Calculated properties

CaYAl₆ (space group P4/mmm) was studied in r2SCAN meta-GGA, where its calculated density equals 3.13 g cm⁻³, its energy relative to competing phases equals 79 meV/atom, its atomization energy per atom equals 3.77 eV per atom and its D(E_F) equals 0.32 per eV per atom.

A (101) slab of HfTaZnGa₄Si (space group Pmm2) was studied in r2SCAN meta-GGA, where its E_surf equals 1.59 J/m².

A (103) slab of LiZn₂AlS₄ (space group I-4) was studied in r2SCAN meta-GGA, where its E_surf equals 0.71 J/m².

Within r2SCAN meta-GGA, VReB₂ (space group Amm2) is found to have a modulus of rigidity (G) of 220 GPa and a tensile modulus of 542 GPa.

CdGa₂GeAs₄ (space group I-4) (temperature: 300) was studied in Boltzmann equation in PET-MAD, on a structure that the potential relaxed and DFT didn't, where its average phonon thermal conductivity at 300 K from Boltzmann transport with an ML potential equals 11.51 W/(m K), its κ_ph at 300 K along the most thermally conductive direction, from the BTE using a machine learning potential (MLP) equals 12.09 W/(m K), its smallest principal value of the MLIP-based BTE lattice thermal conductivity tensor at 300 K equals 10.36 W/(m K), its κ_L,max/κ_L,min at 300 K (MLIP, BTE) equals 1.17, its mean lattice contribution to the thermal conductivity at 300 K with all elements monoisotopic (Boltzmann equation, machine-learnt potential) equals 11.72 W/(m K) and its MLIP-BTE average phonon linewidth normalized by frequency at 300 K equals 0.84 %.

Within r2SCAN meta-GGA, TaZn₂Ga (space group P4/mmm) is found to have a width of the spectral range with hyperbolic behavior of 0.00 eV, a chroma C* of 5, a CIELAB lightness of 74, an a* (+ red, − green) of -3, a CIELAB b* of -4 and a smallest eigenvalue of the plasma frequency tensor of 5.17 eV.

SrLaSe₂ (space group P4/mmm) was studied in r2SCAN+rVV10, where its volume per atom equals 28.9 Å³ per atom.

A (001) slab of BaAl₂Ge₂ (space group I4/mmm) was studied in r2SCAN meta-GGA, where its E_surf equals 0.53 J/m².

Within r2SCAN, from the optical spectrum, Sn4Sb2Te (space group R-3m) is found to have a Drude plasma frequency of 3.37 eV.

Within r2SCAN+rVV10, Rb₂SnTe₄ (space group P2₁/c) is found to have a volume per atom of 42.6 Å³ per atom.

Within Boltzmann equation in the hybrid HSE06, α-trizinc divanadate (temperature: 300) is found to have a HSE06-BTE ⟨κ_l⟩ at 300 K of 2.52 W/(m K), a κ_L along the lowest-κ direction at 300 K (HSE06, BTE) of 2.11 W/(m K), a κ_ph anisotropy ratio (max/min, 300 K, HSE06-BTE) of 1.41, an average phonon linewidth-to-frequency ratio at 300 K from the Boltzmann transport equation with HSE06 of 5.07 % and a coherence (tunnelling) conductivity normalised to total κ_L at 300 K (HSE06 + BTE) of 23.45 %.

NbTe₃ (space group Cmcm) (spin-orbit: if heavy) was studied in Eliashberg theory (on r2SCAN's linear response, with PBEsol's spin-orbit correction), where its isotropic Migdal–Eliashberg critical temperature equals 0.6 K, its superconducting transition temperature from anisotropic Eliashberg theory in r2SCAN, including any correction for spin-orbit coupling equals 0.7 K, its λ equals 0.48, its α²F-weighted log-average phonon energy from r2SCAN, including any correction for SOC equals 11.3 meV, its electronic heat capacity coefficient calculated with r2SCAN, after any correction for spin-orbit interaction equals 5.96 mJ/(mol K²) and its defect-free London length λ_L calculated with r2SCAN, including the spin-orbit correction if any equals 85 nm.